First-principles data

[HSE06 ΔSCF on r2SCAN+rVV10 geometries] amorphous SiO2 with 4.1 OH per nm², S atom (in a molecule with no bond to the surface; bonded to H and C; accepting an H bond from O) of intact adsorbed EtSH, coverage 0.69 per nm² (remark: not checked against measurements; one small patch, and a learned potential made the glass; the surface is metastable, as it has a lower form): core-level S 2p3/2 binding-energy shift (relative to S bonded to H and C in gaseous EtSH) = -0.08 eV